- InKCs2As2 (#72): r2SCAN+rVV10 shifted to the HSE06 gap long-wavelength refractive index 2.61, electronic contribution to the dielectric constant 6.82, n(589 nm) 3.14, long-wavelength birefringence 0.134, birefringence Δn at 589 nm 0.281, direct-transition absorption onset at α = 1 × 10⁴ cm⁻¹ 1.72 eV